Computed values

## LaScO3 [P3m1]
DFT-PBEsol results
remark: without LO-TO splitting
top zone-centre optical mode: 576 cm-1

## ZnCu2Ag [No. 123]
DFT-HSE06 results
remark: without LO-TO splitting
top zone-centre optical mode: 197 cm-1

## Nb2MoAl7Co [Cm]
PET-OMat-S (machine-learned potential) results
remark: without LO-TO splitting
top zone-centre optical mode: 383 cm-1

## ZrSiSe4 [No. 88]
SevenNet-l3i5 (machine-learned potential) results
remark: without LO-TO splitting
top zone-centre optical mode: 342 cm-1